crystal	symmetry	system	method	remark	result
Ru2Al3	I4/mmm	dissolved Sn, rich limits set by the pure elements or spontaneous vacancies, ignoring other compounds	PBEsol on r2SCAN geometries	the same calculation in r2SCAN missed its lab check; this route is in doubt	activation energy for Ru-vacancy-mediated diffusion at equilibrium under Ru-rich conditions, referenced to the most stable site 8.05 eV; activation energy for Al-vacancy-mediated diffusion at equilibrium under Ru-rich conditions, referenced to the most stable site 3.12 eV; activation energy for Ru-vacancy-mediated diffusion at equilibrium under Al-rich conditions, referenced to the most stable site 3.75 eV; activation energy for Al-vacancy-mediated diffusion at equilibrium under Al-rich conditions, referenced to the most stable site 4.42 eV
adsorbate-free Ir(111)	-	Cl atom (bonded to 3 Ir of the surface) of the adsorbed product of the step MoCl4* → MoCl3* + Cl* (earlier: MoCl5 dissociates at its bond to Cl), coverage 0.98 × 10¹⁴ cm⁻²	r2SCAN ΔSCF on r2SCAN+rVV10 geometries	its lab check passed, but had no case like this; the product may have lower forms	binding energy of the Cl 2p3/2 photoemission line (zero at the Fermi level, calibrated using one measured line) 198.64 eV
a 2-atom Mg cluster on θ-TaN(0001), with a full layer of NH in the places of the next N	-	lowest form found, unreacted with the surface	PBEsol	the same calculation in r2SCAN+rVV10 missed its lab check; an idealized termination	binding energy per atom relative to isolated adatoms (positive = bound) -0.04 eV; adatom detachment energy (one atom, final state an isolated adatom) -0.09 eV; formation energy per atom with respect to bulk metal 0.07 eV; E$_{b}$ = (E$_{slab}$ + n E$_{atom}$ − E$_{cluster}$/slab)/n 1.65 eV
clean rutile GeO$_{2}$(110) surface	-	etch step *OH + *OH → *O + H2O(g) (H2O forming from OH and a neighbouring OH; once the site has reacted with 2 HCl), simulation box with 1.07 nm² in-plane area	rev-vdW-DF2//r2SCAN+rVV10	not checked against measurements; sensitive to the slab's thickness; the initial surface may have a lower form	reaction energy E$_{rxn}$ with the separated products as the final state 2.95 eV; energy change to the adsorbed products prior to desorption 1.28 eV
Nb	Im-3m	Zn on Nb's site at the 1/2⟨111⟩ edge dislocation, Burgers vector 1/2⟨111⟩, line along ⟨112⟩, glide plane (110), one defect per 8.0 Å of line	PBEsol	-	core-centre distance of the minimum-energy site 0.8 Å
hafnium(IV) silicate	I4$_{1}$/amd, no. 141	Y at the Hf position adjacent to P at the Si position, charge +1, spin 1/2, about Cs symmetry, nucleus: O with 1 Si at 1.63 Å and 2 Hf at 2.13 to 2.26 Å, 2.7 Å from the atom with the most spin, mean of 2 alike	HSE06	-	¹⁷O principal hyperfine coupling constant (smallest in magnitude) 2.22 MHz; oxygen-17 hyperfine interaction tensor eigenvalue with the middle absolute value 2.46 MHz; ¹⁷O HFC principal value A$_{ii}$ (greatest in magnitude) -20.3 MHz; A$_{iso}$^core(¹⁷O) 6.14 MHz
gas-phase oxidative addition WCp2 + N2H4 → W(NH2)2Cp2	-	-	ωB97X-D3(BJ)	-	ΔS of reaction at 1 bar and 298 K -185.2 J/(mol K); zero-point energy difference (products minus reactants) 6.2 kJ mol⁻¹
copper	Fm$\bar{3}$m, no. 225	cleavage through a sheet of Mn on Cu sites in the (100) plane, Γ_Mn = 3.92 nm⁻² (1 per 4 primitive 2D cells), cell charge q = 0, cleaved between atomic planes spaced by 1.79 Å	r²SCAN	-	normal traction T$_{n}$ at rigid opening δ = 2.2 Å 4.89 GPa